DFT results

| formula | space group | system | theory | mean density of states in a window of roughly ±0.4 eV centred on EF [states/eV per atom] |
|---|---|---|---|---|
| rhombohedral Sn3In3Se8 | R-3m | neutral tin-on-selenium antisite (next to 2 In and 2 Sn), 28 atoms per supercell | PBEsol | 0.195 |
| rhombohedral Ga4CoRh2La | R-3m | - | HSE06 | 0.320 |